crystal; space group; system; method; remark; result; experiment
tetragonal SrRu2As2; I4/mmm, No. 139; -; PET-OMat-S (machine-learned potential); -; heat of formation -0.6 eV/atom; -
orthorhombic TiTaSi4; Amm2, No. 38; neutral Ta monovacancy (V_Ta), 30 atoms per supercell; GGA-PBEsol; -; "mean outward relaxation of the nearest neighbours around the defect -0.122 Å; maximum displacement of a host atom from its unrelaxed position 0.208 Å"; -
cubic ordered Mg0.75Zn0.25O; Pm-3m, No. 221; -; GW (G0W0@PBE); -; calculated band-gap energy 4.5 eV; -
rhombohedral CdZnSSe; R3m, No. 160; -; PW91; doubtful: it includes the strain energy of another functional's geometry; heat of formation -0.7 eV/atom; -
rhombohedral aluminium sulphide; R-3c, No. 167; -; LDA; -; calculated minimum vertical band gap 2.617 eV; Al2S3 (α, P61): band gap = 4.1 eV (300 K)
chalcopyrite-type zinc tin antimonide(110) surface; -; 8.9 Å thick film; HSE06; -; electron affinity χ 4.3 eV; -
SiGeC2; P-4m2; -; GFN1-xTB (tight binding); -; "G_VRH 123.7 GPa; aggregate Young's modulus Y (VRH) 303.2 GPa; mixing energy relative to SiC and GeC in the F-43m structure -76.67 meV/atom; polycrystalline Poisson's ratio ν (Hill average) 0.226; polycrystalline P-wave velocity 8.910 km s⁻¹; S-wave velocity of the polycrystalline material 5.301 km s⁻¹"; -
hexagonal KMgAs(11-20) surface; P63mc, No. 186; 6.7 Å thick film; revPBE+D3; -; calculated minimum vertical band gap 0.947 eV; -
CdCl2-type cadmium(II) bromide; -; two-dimensional (2D) nanosheet, 3L; LDA; -; E_vac − E_VBM 7.2 eV; -
tetragonal copper(II) oxide(101) surface; P42/mmc, No. 131; 7.7 Å thick film; GGA-PBEsol; -; mean density of states in a window of roughly ±0.2 eV centred on E_F 0.697 states/eV per atom; -
InAl2P3; P3m1; neutral P vacancy (next to 3 Al and 1 In), 24-atom cell, from the pure elements; GGA-PBE; -; defect formation enthalpy ΔH_f 3.5 eV; -
Al3GaPSb3; Amm2; -; GGA-PBEsol; -; "max. Γ phonon freq. (computed cell) 375.8 cm^-1; mixing energy relative to Ga4PSb3 and Al4PSb3 in the Amm2 structure 18.12 meV/atom"; -
orthorhombic barium dichloride; -; neutral Cl monovacancy (V_Cl) (12-fold site), 24 atoms per supercell; GGA-PBE; -; "mean outward relaxation of the nearest neighbours around the defect -0.073 Å; maximum displacement of a host atom from its unrelaxed position 0.162 Å"; -
monoclinic MoReS2Te2; Cm, No. 8; two-dimensional (2D) nanosheet, number of layers: 1; PBE+D3(BJ); -; calculated band-gap energy 0.0 eV; -
orthorhombic AgCdIn; Fmmm, No. 69; -; LDA; -; average volume per atom 20 Å³ per atom; -
tetragonal BaPbSr2Ti4O12; P4/mmm, No. 123; -; GGA-PBE; -; heat of formation -2.9 eV/atom; -